First-principles data

Task: estimate the ωB97M-V/SMD//B3LYP-D4 with no outer waters result for the aqueous species MoO3(OH)⁻ (T-4 geometry, singlet spin state).
Answer: lowest Wiberg bond order from Mo to oxo 1.48, highest Wiberg bond order from Mo to oxo 1.50 and Wiberg bond order from Mo to hydroxide 0.71

Task: estimate the ωB97M-V/SMD//B3LYP-D4 with no outer waters result for [MoO2(OH)(H2O)3]⁺ dissolved in water (distorted octahedral, S = 0).
Answer: lowest Wiberg bond order from Mo to oxo 1.80, highest Wiberg bond order from Mo to oxo 1.81, Wiberg bond order from Mo to hydroxide 0.87, lowest Wiberg bond order from Mo to water 0.21 and highest Wiberg bond order from Mo to water 0.30